Computed values

formula  theory  remark  Cahill-Pohl lower limit to the thermal conductivity at 300 K [W/m-K]  high-temperature minimum thermal conductivity (Cahill model) [W/m-K]  longitudinal acoustic velocity [km/s]  transverse sound speed cT [km/s]
amorphous Si23Ag20S57  r²SCAN+rVV10  a learned potential made the glass; its conductivities tend to be high  0.49  0.51  3.59  1.82